| crystal | symmetry | system | method | remark | calculated gap between filled and empty levels [eV] |
|---|---|---|---|---|---|
| LiBa4Ta3O12 | Im-3m | neutral Li-on-Ta antisite, 40-atom cell | r2SCAN | - | 0.000 |
| monoclinic ordered NbAs<sub>0.5</sub>P<sub>0.5</sub> | C2 | substitutional Mo impurity at the Nb site (MoNb) (site 5 of 5), 1 of 16 replaced | rev-vdW-DF2 | doubtful | 0.000 |